At the r2SCAN level, Li2Si6O13 (space group P2_1/c, No. 14) shows a formation energy from the elements of -2.9 eV atom⁻¹.